Compound	System	Method	Remark	Nuclear quadrupole coupling constant C_Q of ¹⁷O [MHz]
amorphous InGaZnO4 with a low mass density of 4.75 g cm⁻³	O atom (bonded to 1 In, 1 Ga and 1 Zn at 1.81 to 2.08 Å), undefected host, quenched structure no. 1	LAK on r2SCAN geometries	such values missed their lab check; a learned potential made the glass	-4.02